Simulation summary

Sn5As6 (R3m, no. 160), ISPIN = 1 by r²SCAN -> formation energy 0.00 eV per atom
Sc4Ru3Ga (Im-3m, no. 229) by r²SCAN -> formation energy -0.62 eV per atom